HZO (HfZrO4) (space group #7), F incorporated on the O sublattice (FO), polar orthorhombic phase, Hf and Zr in alternate (001) planes, charge 0, spin 1/2, on the O site with 1 Hf and 2 Zr at a mean 2.11 Å, about C1 symmetry, nucleus: Hf with 7 O at 2.04 to 2.27 Å, 3.49 Å from the atom with the most spin; r2SCAN on HSE06 geometries; net unpaired spin inside the atomic Voronoi polyhedron 0.008 electrons
initially bare NiSi(010) surface (Pnma, shortest axis b) at an adsorbed Br coverage of 10.6 nm⁻², reaction 1/2 Br2(g) → Br(surface), cell area 1.13 nm²; rev-vdW-DF2//r2SCAN+rVV10 (remark: not checked against measurements; a rebuilt layer, which a real surface needn't reach; the starting surface has a lower form); average reaction energy from zero to this coverage -1.45 eV; average reaction energy from 7.1 per nm² to this coverage -0.99 eV
COOH(ads) → CO(ads) + OH(ads) on NiSi2(111) with Si termination; rev-vdW-DF2 (remark: this method missed its lab check); energy barrier for the surface reaction from the adsorbed initial state 0.64 eV
isolated neutral Cd–Cd atom pair, lowest-energy state found, with respect to the isolated atoms; scalar-relativistic LDA (remark: not checked against measurements); pair potential V(r) at r = 0.8 Å 637.6 eV; pair potential V(r) at r = 0.9 Å 402.3 eV; pair potential V(r) at r = 1 Å 260.4 eV; pair potential V(r) at r = 1.1 Å 171.1 eV; pair potential V(r) at r = 1.2 Å 113.2 eV; pair potential V(r) at r = 1.3 Å 74.63 eV
first transition state in the aqueous cleavage of the Si-H bond of Si(GeH3)(SiH3)(OH)-H (a cluster model of SiGe) by HF2⁻, 3 further explicit waters, etchant at 1 mol/L, associative path; at this point: Si-F forms; B3LYP-D4/C-PCM; Si–H distance to the leaving group 1.486 angstrom; magnitude of the unstable-mode frequency 102 cm^-1; Si···F distance for the bond being formed 2.127 angstrom; angle between the incoming and leaving groups at the reaction center 81 °
a-InGaZnO (In:Ga:Zn = 1:3:2), O atom (bonded to 1 In, 1 Ga and 1 Zn; 2.78 Å from the defect) at an O vacancy (charge 0; the missing O was bonded to 1 Ga and 3 Zn; nearest metals Zn at 1.4 Å, Ga at 1.6 Å, Zn at 2.0 Å, Zn at 2.0 Å and Ga at 3.1 Å); LAK on r2SCAN geometries (remark: such values missed their lab check; a learned potential made the glass); ¹⁷O quadrupolar coupling constant C_Q 3.81 MHz
perovskite modification of CaSnO3, orthorhombic Pnma, zero stress; r2SCAN+rVV10 (remark: not checked against measurements); average Ca bond length 2.429 angstrom; shortest Ca–X bond (X = any bonded atom) 2.312 angstrom; effective co-ordination number of calcium 6.5; maximum displacement d_max of Ca from its ideal site 0.32 angstrom; average Sn bond length 2.062 angstrom; shortest Sn–X bond (X = any bonded atom) 2.060 angstrom
L12 Cu3Au (space group Pm-3m); RPBE (remark: not checked against measurements); squared intraband plasma frequency in energy units, ħ²ω_p² 53.7 eV²
a-InZnO (In:Zn = 2:1), 96 O atoms, pristine, quenched model 2; r2SCAN with semicore states (remark: such values missed their lab check; a learned potential made the glass); site-averaged absolute value of C_Q for ¹⁷O (all O sites) 2.64 MHz; mean absolute ¹⁷O quadrupolar coupling constant C_Q over the 20 sites coordinated by 3 metal atoms 4.17 MHz; mean absolute ¹⁷O quadrupolar coupling constant C_Q over the 75 sites coordinated by 4 metal atoms 2.23 MHz
N on S's site beside a vacancy of S across the layer in free-standing monolayer 2H-WS2; r2SCAN+rVV10 (remark: a lower bound, as the guest's own compounds aren't counted; not checked against measurements); formation energy in charge state 0, W-rich conditions, with N in equilibrium with N2 gas 1.76 eV; formation energy in charge state 0, S-rich conditions, with N in equilibrium with N2 gas 4.31 eV
SiMe3(NMe2) adsorbed on bare GaAs(110), 0.74 intact molecules per nm²; rev-vdW-DF2//r2SCAN+rVV10 (remark: the same calculation in r2SCAN+rVV10 missed its lab check); Ead (negative values indicate attraction to the surface) -0.81 eV
a shorted capacitor of polar (Pca21) Hf0.5Zr0.5O2 (001) between Cu(001) electrodes, 8 cation planes thick, ordered alloy, fcc Cu strained to fit the film, abrupt single-domain model, polarization counted from cubic fluorite; HSE06 band edges on the r2SCAN+rVV10 line-up (remark: this method missed its lab check); Schottky barrier for electrons ΦBn (P away from the contact) 2.30 eV; n-type SBH (polarization into the interface) 2.37 eV; φBp at the interface where P points from the electrode into the film 3.46 eV; hole injection barrier at the electrode to which the polarization points 3.39 eV
a parallel bilayer of H-MoTe2 sliding from AbA BcB to AbA CaC stacking, under a vertical pressure of 2 GPa, sites lettered from the bottom, anions in capitals; optB86b-vdW (remark: not checked against measurements); cell parameter a (kept at the isolated-layer value) 3.518 angstrom; change in the potential step ΔV = V(vacuum above) − V(vacuum below) 167.1 mV; switchable 2D polarization (half the absolute change in out-of-plane dipole moment per unit area) 0.740 pC/m; 2D stiffness coefficient C11 of a single layer 89.4 N/m; 2D stiffness coefficient C12 of a single layer 19.7 N/m
diamond cubic Si (space group Fd-3m), Co on Si's site, neutral, 1 unpaired electron, 1e20 defects/cm³, 300 K, relaxation-time approximation; r2SCAN + T-matrix and Boltzmann transport (remark: this method missed its lab check; leaves out scattering by the defect's spin or reorientation; rough, as its electronic state depends on the k-points); 50% accumulation frequency of the lattice thermal conductivity 4.3 THz; phonon mean free path Λ corresponding to a normalized cumulative thermal conductivity of 50% 64 nm
Cu2O(100) with a bridging OH density of 5.6 nm⁻², as a model of the native oxide on Cu, reaction O-H* + MoOCl4 → O-MoOCl3* + HCl, in-plane cell area 1.43 nm², pressure of the gas 10 Pa; transition-state theory on HSE06-D3(BJ)//r2SCAN+rVV10 (remark: r2SCAN+rVV10 missed its lab check on sticking probabilities; a spin crossing wasn't calculated; its electronic state is in doubt; with estimated vibrations); common logarithm of the rate coefficient for the reverse process (per second) at 250 °C 12.0; log10 of the reaction probability at 250 °C 0.0
reaction of Al(N(CH3)2)2* with TiCl4* to form Al(N(CH3)2)2Cl* and TiCl3* on Al-terminated Al3Ti(110); RPBE//rev-vdW-DF2 (remark: this method puts whole depositions too far uphill); ΔE_rxn (species adsorbed separately) 0.08 eV
the gas-phase dissociative electron attachment e⁻ + tmeda → (CH3)2NCH2CH2⁻ + NMe2, parent molecule: tetramethylethylenediamine; ωB97M-V//ωB97X-D3(BJ) (remark: not checked against measurements); thermodynamic threshold energy at 0 K 3.05 eV
non-crystalline SiBCN with 8 atom % H (represented by Si28B24N54C8H10), reaction Si-N + H2 → Si-H + H-N of one molecule with one Si-N bond, at one representative 1.75 Å Si–N bond, attacked Si coordinated by 4 N, leaving N by 1 B and 2 Si at 109° and 129° to that bond; PBE0-D3(BJ) on r2SCAN+rVV10 geometries (remark: the glass is a bond-switching model; this glass's gap and easiest reactions may be those of defects; the attacked bond doesn't fully break); calculated band gap Eg at Γ for the transition structure 4.24 eV; calculated Γ–Γ gap of the periodic cell in the product configuration 4.20 eV
the gas-phase ion-pair formation e⁻ + BiOCl → BiO⁺ + Cl⁻ + e⁻; PBE0-D3(BJ)//ωB97X-D3(BJ) (remark: not checked against measurements); thermodynamic threshold energy at 0 K 7.67 eV
α-Al2O3 (space group R-3c), La on Al's site, charge +1, spin 1/2, about C1 symmetry, nucleus: O with 4 Al at 1.84 to 1.99 Å, 2.75 Å from the atom with the most spin; hybrid DFT (HSE06); site-projected net spin of p character (PAW sphere) 0.022 electrons
a-HfO2/a-SiO2 capacitor with TiN(001) top and bottom electrodes and an extra 1.7 O atoms per nm², interstitial N (2.1 Å into the amorphous HfO2 from the electrode's outer plane; nearest its centre are N at 0.0 Å, Ti at 1.9 Å and Hf at 2.1 Å) in a stack; PBEsol on r2SCAN geometries (remark: atoms' shifts narrowly missed their lab check; one small model of the interface; includes a wider rearrangement of the stack); initial-state Ti 2p binding energy shift due to the defect, for a single atom 1.9 Å from the defect centre 0.21 eV; initial-state Hf 4f core-level shift (CLS) in binding energy due to the defect for a single atom at 2.1 Å from its centre (lower in value of 2 inequivalent sites there) -0.51 eV; defect-induced Hf 4f core-level binding energy shift (initial-state approximation, single atom at 2.1 Å from the defect centre, higher-valued of 2 groups there) -0.15 eV; initial-state O 1s binding energy shift due to the defect, for a single atom 2.7 Å from the defect centre -0.32 eV; initial-state O 1s binding energy shift due to the defect, for a single atom 2.8 Å from the defect centre -0.49 eV; initial-state N 1s core-level shift (CLS) in binding energy due to the defect for a single atom at 2.9 Å from its centre (lower in value of 2 inequivalent sites there) -0.41 eV
fluorine substituting for oxygen in amorphous indium gallium zinc oxide (In:Ga:Zn = 4:2:3), O site, original bond lengths 1.80 Å (Ga), 1.89 Å (Zn), 2.14 Å (In); HISS (remark: a learned potential made the glass; not checked against measurements; one site in one model; the ion has left its site, so it's more like an interstitial near a neutral vacancy); (+/-) thermodynamic transition level below the conduction band edge -0.40 eV
Sn in place of one Ir atom 3.8 Å below the Ir(100) surface; rev-vdW-DF2 (remark: the real surface reconstructs, unlike this one); height of Sn relative to the top atomic plane of the clean surface -3.75 angstrom; off-site displacement of Sn 0.02 angstrom; shortest Sn–Ir distance 2.77 angstrom; QTAIM charge of Sn 1.02 e; maximum relaxation distance of any host atom 0.08 angstrom
hydroxyl-covered monoclinic HfO2(-111) with OH densities of 2.3 nm⁻² (terminal) and 2.3 nm⁻² (bridging), C atom (bonded to 3 H and C) of intact adsorbed EtSH, coverage 0.76 × 10¹⁴ cm⁻²; r2SCAN+rVV10; r(C-H) 1.09 angstrom; r(C-C) 1.52 angstrom; z coordinate relative to the highest non-hydrogen atom of the slab without adsorbate 2.1 angstrom